1. wurtzite GaN (P63mc), Mn on Ga's site next to a vacancy of N, charge +2, spin 3/2, about Cs symmetry, nucleus: Ga with 4 N at 1.94 to 1.98 Å, 3.27 Å from the atom with the most spin: PBEsol on HSE06 geometries (remark: may be spin-contaminated) C$_{Q}$(⁶⁹Ga) 7.46 MHz, site spin magnetisation (Voronoi-cell integration) 0.010 electrons